Computed values

## Co₃FeHf₂ (space group P6₃/mmc, #194)
DFT-LDA results
theoretical bandgap: 0.0 eV

## LuNiC2 (space group P4/nmm), on the lattice of ScNiC2
PET-OMat-S (machine-learned potential) results
bulk modulus K: 247 GPa

## Ni₇Nb (space group P6̄m2, #187)
HSE06 hybrid DFT results
theoretical bandgap: 0.0 eV

## FeSi₅ (space group I4/mcm, #140), in the unit cell of FeGa₅
HSE12 results
theoretical bandgap: 0.0 eV